First-principles data

According to PET-OMAD-S (machine-learned potential), Ti₅Ru₆ (space group Immm) (ε_biax = +2% in the (100) plane, all other strains zero) has an energy difference ΔE with respect to the unstrained lattice of 14.77 meV per atom and a mean in-plane stress (negative in compression) of 7.793 GPa.
At the HSE level, K₂NiCl₅ (space group I4mm) (with the lattice vectors of Rb₂NiCl₅) shows a total magnetic moment per atom of 0.12 μ_B/atom.
According to GGA-PBEsol, Au2GaPb2 (space group Cmc21) has a lowest Γ-point phonon frequency excluding acoustic modes (imaginary reported as negative) of 11.07 cm-1.
According to r2SCAN+rVV10, FeCoAl₂ (space group P4/mmm) (ordered, space group P4/mmm, 67% unlike pairs) (remark: doubtful) has a total magnetic moment per atom of 0.20 μ_B/atom.
At the EAM (force field) level, W₃Au (space group Pm3̄n) (+1.6% [111] uniaxial strain) shows a V/N of 17.1 Å³ per atom.
According to vdW-DF, CsK₂Au₃C₆ (space group C2/m) has a me* of 0.46 m0.
According to rev-vdW-DF2, Ga4Se3S (space group P63mc) (at 3 GPa) has a harmonic mean of the directional hole effective masses of 0.212 m0.
At the BLYP level, MoFe₂Pt₃ (space group P4/mmm) (ε_biax = -2.4% in the (001) plane, all other strains zero) shows a DOS within ~0.2 eV of EF of 0.702 states/eV per atom, a spin polarisation in the vicinity of the Fermi level of -5.69 % and a largest atomic spin magnetic moment of 2.756 Bohr magnetons.